Calculated properties

HSE06 on r²SCAN geometries run on a-Ga-Zn-O (cation ratio Ga:Zn = 5:1), H atom (neighbours Ga at 1.58 Å (which has 3 O), Ga at 1.77 Å (4 O); nearest O at 2.30 and 2.46 Å) at an O vacancy with two H 3.8 and 4.0 Å away (charge +1; as unbonded H and H on metal; the missing O was bonded to 3 Ga; the metals nearest to the vacant site are Ga at 1.7 Å, Ga at 2.1 Å, Ga at 2.5 Å, Ga at 3.0 Å and Ga at 3.4 Å) (remark: a learned potential made the glass; this form is never the stable one in HSE06) finished: A_iso(¹H) = 5.2 MHz, principal hyperfine parameter Aii of ¹H (smallest in magnitude) = 3.2 MHz, middle eigenvalue of the ¹H hyperfine matrix (ordered by magnitude) = 3.4 MHz, ¹H A-tensor principal value (largest by absolute value) = 9.1 MHz
LAK on r²SCAN geometries run on a-In-Ga-O (cation ratio In:Ga = 1:1), H atom (neighbours Ga at 1.64 Å (which has 4 O), In at 2.14 Å (5 O); nearest O at 2.49 and 2.56 Å) at an O vacancy with one H 3.2 Å away (charge 0; as H on metal; the missing O was bonded to 1 In and 2 Ga; the metals nearest to the vacant site are In at 1.6 Å, Ga at 2.0 Å, Ga at 2.7 Å, Ga at 3.5 Å and In at 3.7 Å) (remark: not checked against measurements; a learned potential made the glass; this form is never the stable one in HSE06) finished: A_iso(¹H) = 13.8 MHz, principal hyperfine parameter Aii of ¹H (smallest in magnitude) = 11.9 MHz, middle eigenvalue of the ¹H hyperfine matrix (ordered by magnitude) = 12.6 MHz, ¹H A-tensor principal value (largest by absolute value) = 17.0 MHz